Calculated properties

Task: estimate the PBEsol on r2SCAN+rVV10 geometries result for a metal-ferroelectric-metal stack of (111)-oriented Pca2_1 Hf0.5Zr0.5O2 and Pt(111) electrodes at zero bias (6 cation planes thick, ordered alloy, fcc Pt strained to fit the film, abrupt single-domain model, polarization counted from cubic fluorite, with 1/2 O removed and 1/2 N added for each outermost cation at its top interface) (remark: not checked against measurements; an electrode reconstructed; an energy is sensitive to the k-mesh).
Answer: energy difference between the polarities (polarized up minus down) 0.22 J/m²

Q: What does RPBE on r2SCAN+rVV10 geometries give for a shorted capacitor of polar (Pca21) Hf0.5Zr0.5O2 (001) between O-ended RuO2(100) electrodes (8 cation planes thick, ordered alloy, rutile RuO2 strained to fit the film, abrupt single-domain model, polarization counted from cubic fluorite, with 1/2 O removed and 1/2 F added for each outermost cation at its top interface) (remark: not checked against measurements; an electrode reconstructed; an energy is sensitive to spin)?
A: The energy difference between the polarities (polarized up minus down) is 0.29 J/m².

Q: What does PBEsol with a finer k-mesh on r2SCAN+rVV10 geometries give for a shorted capacitor of polar (Pca21) Hf0.5Zr0.5O2 (111) between Ru(0001) electrodes (6 cation planes thick, ordered alloy, hcp Ru strained to fit the film, abrupt single-domain model, polarization counted from cubic fluorite, with W in place of the metal of the electrode's first plane at its top interface) (remark: not checked against measurements)?
A: The energy difference between the polarities (polarized up minus down) is 0.03 J/m².